DFT results

Within r2SCAN meta-GGA, Mg4Ag2Au4InHg (space group P2/m) is found to have a density of states within about 0.4 eV of the Fermi level of 0.244 states/eV per atom and an energy of mixing from Mg4Ag6InHg and Mg4Au6InHg in the P2/m structure of -41.21 meV/atom.
A neutral Ca-on-La antisite in CaLa2CoBi (space group P4/mmm) (30-atom cell) was studied in r2SCAN meta-GGA, where its density of states within about 0.4 eV of the Fermi level equals 0.557 states/eV per atom.